tetragonal Zr₅TaZn₄ (110) (P4/mmm, tetragonal), slab thickness = 4.7 Å; HISS; E_vac − EF 3.73 eV